RPBE ΔSCF on r2SCAN+rVV10 geometries predicts that a Mo atom (bonded to 6 C) of intact adsorbed Mo(CO)6 on adsorbate-free Cu (100) facet (coverage 0.99 × 10¹⁴ cm⁻²) (remark: not checked against measurements; at best metastable, as a reacted form is lower; less sure for a transition metal in a compound) has a vacuum-referenced Mo 3d5/2 binding-energy shift from Mo bonded to 6 C in gas-phase molybdenum hexacarbonyl (using the adsorbate-free surface's work function) of -1.89 eV.

LAK on r2SCAN geometries gives an O atom (bonded to 2 In and 2 Zn; 2.78 Å from the defect) at interstitial H (charge -1; as H on metal; nearest metals Zn at 1.8 Å, In at 2.0 Å, Zn at 2.8 Å, Zn at 3.0 Å and In at 3.0 Å) in amorphous In-Zn oxide (In:Zn = 1:2) (remark: such values missed their lab check; a learned potential made the glass; usually not the lowest form at this charge; the sign means little, as η is near 1) a ¹⁷O C_Q of -2.04 MHz.

harmonic transition-state theory on r2SCAN+rVV10//rev-vdW-DF2 gives the dissociation of adsorbed Si3H8 into adsorbed SiH3SiH2SiH2 and H on Ni/Si-terminated NiSi(010) (b < a < c setting) (remark: the same calculation in rev-vdW-DF2 missed its lab check on barriers; an adsorbate has partly split; the barrier may be too low, as DFT didn't follow the whole path) a log10 of the reverse rate constant in s⁻¹ at 300 °C, per site at unit coverages of 1.2.

PBEsol ΔSCF on HSE06 geometries predicts that a Ga atom (bonded to 4 O at 1.82 to 1.90 Å; 3.2 Å from the defect's centre; 3.5 Å into the amorphous InGaZn4O7 from the interface) at an O vacancy with added N (charge +2; spin moment 1 μB; 0.6 Å into the amorphous InGaZn4O7 from the interface) in a stack of a-Al2O3/a-InGaZn4O7 stack (remark: atoms' shifts narrowly missed their lab check; one small model of the interface; the mean of any spin-split line; includes a wider rearrangement of the stack) has a ΔEB(Ga 2p) relative to the same atom in the defect-free system of 0.11 eV.

r2SCAN+rVV10 gives the reaction Si-O + HBr → Si-Br + H-O of one molecule with one Si-O bond in a-Hf2Si2O5N2 (TS structure, for one Si–O bond (1.61 Å, Si–O–Si angle 176°) chosen for a low-lying TS, with 3 O and 1 N around the attacked Si and 2 Si around the leaving O) (remark: a learned potential made the glass; the attacked bond doesn't fully break) a net atomic charge on the attacked Si (Bader) of 3.18 e, a partial charge (Bader) on the leaving O of -1.55 e, a Bader effective charge of the Br atom originating from the molecule of -0.52 e and a QTAIM charge of the transferred H atom of 0.49 e.

harmonic transition-state theory on RPBE//rev-vdW-DF2 gives the reaction Al(CH3)2F* → Al(CH3)F* + CH3* on Al/Co-terminated CoAl(110) a log10(k1/s⁻¹), forward step, T = 200 °C of 8.4, a log10(k1/s⁻¹), forward step, T = 300 °C of 9.1, a log10(k1/s⁻¹), forward step, T = 400 °C of 9.5, a log10 of the reverse rate constant in s⁻¹ at 300 °C, per site at unit coverages of 3.9 and a log10 of the reactive uptake coefficient per gas-surface collision at T = 300 °C of -4.7.

harmonic transition-state theory on rev-vdW-DF2 predicts that the reaction Sc(Me-amd)Cp2* → Sc(Me-amd)(Cp)* + (Cp)* on Al/Sc-terminated Al3Sc(111) (Me-amd: N,N'-dimethylacetamidinate) (remark: this method missed its lab check on barriers; no saddle, as the path falls straight to the products) has a log10(k1/s⁻¹), forward step, T = 200 °C of 10.1, a log10(k1/s⁻¹), forward step, T = 300 °C of 10.2, a log10(k1/s⁻¹), forward step, T = 400 °C of 10.2, a log10 of the reverse rate constant in s⁻¹ at 300 °C, per site at unit coverages of 0.1 and a log10 of the reactive uptake coefficient per gas-surface collision at T = 300 °C of 0.0.

LAK on r2SCAN geometries gives a Ga atom (bonded to 4 O at 1.83 to 1.88 Å) (the higher in coupling of 2 such) in amorphous In-Ga-Zn-O (In:Ga:Zn = 2:3:1) (quenched, defect-free, sample ID 5) (remark: such values missed their lab check; a learned potential made the glass) a ⁷¹Ga quadrupole coupling constant (C_Q) of 11.6 MHz.